First-principles data

Crystal	Symmetry	System	Theory	Remark	Result
dititanium trioxide(130) surface	#71	on: cation	r2SCAN+U	-	adsorption energy of NH3 at a cation site -1.05 eV
Li2MgPtTi2O8(001) surface	#96	on: cation	r2SCAN	-	adsorption energy of NH3 at a cation site -1.93 eV
alpha-gallium sesquioxide(0001) surface	#167	on: cation	r2SCAN	-	adsorption energy of NH3 at a cation site -1.39 eV
Ga3RhO6(0001) surface	#148	-	r2SCAN	-	adsorption energy of NH3 at a cation site -0.95 eV
CaMg14CoO16(001) surface	#47	-	r2SCAN+U	-	adsorption energy of NH3 at a cation site -0.58 eV
Zn2GeO4	R-3	(11-20) surface, on: cation	r2SCAN	with the NH3 split	adsorption energy of NH3 at a cation site -2.80 eV
NiPtO3	R-3	(01-12) surface, on: cation, u: Ni 6	r2SCAN+U with 6 eV on Ni	-	adsorption energy of NH3 at a cation site -2.46 eV
Ti8Nb3SbO26(001) surface	#10	-	r2SCAN	-	adsorption energy of NH3 at a cation site -1.10 eV
YSb5O14(100) surface	#4	on: cation	r2SCAN	-	adsorption energy of NH3 at a cation site -1.27 eV
YRhO3	Pnma	(112) surface, on: cation	r2SCAN	-	adsorption energy of NH3 at a cation site -1.93 eV
MnTi2O6(131) surface	#70	on: cation	r2SCAN+U	-	adsorption energy of NH3 at a cation site -1.50 eV
VSbO5(010) surface	#62	-	r2SCAN+U+rVV10	-	adsorption energy of NH3 at a cation site -1.77 eV
AuWSbO6(010) surface	#15	on: cation	r2SCAN+U	with the NH3 split	adsorption energy of NH3 at a cation site -2.61 eV; adsorption energy difference (H2O minus NH3) at a metal or metalloid cation site 1.25 eV
gallium(II) oxide(100) surface	#58	on: cation	r2SCAN	-	adsorption energy of NH3 at a cation site -1.18 eV
HgV2TeO8(001) surface	#14	on: cation	r2SCAN	-	adsorption energy of NH3 at a cation site -1.26 eV
antimonic oxide(010) surface	#62	on: cation	r2SCAN	-	adsorption energy of NH3 at a cation site -1.37 eV
SrV3O9(010) surface	#20	-	r2SCAN	with the NH3 split	adsorption energy of NH3 at a cation site -1.07 eV; adsorption energy difference (H2O minus NH3) at a metal or metalloid cation site 0.22 eV
LiNi16IrO18(11-24) surface	#162	on: cation	r2SCAN+U	-	adsorption energy of NH3 at a cation site -1.95 eV